Compound, Method, Remark, Result
"I-42d CdSnP2(101) on I-42d ZnSnP2(101), fit 3", r2SCAN+rVV10 with dielectric-dependent hybrid r2SCAN band edges, not checked against measurements, band offset VBM(CdSnP₂) − VBM(ZnSnP₂) -0.03 eV; band offset CBM(CdSnP₂) − CBM(ZnSnP₂) -0.52 eV
"F-43m InSb(100) on P-4m2 InGaSb2(001) [zincblende (100)], fit 4", hybrid DFT (HSE06), not checked against measurements, band offset VBM(InSb) − VBM(InGaSb₂) -0.09 eV; band offset CBM(InSb) − CBM(InGaSb₂) -0.12 eV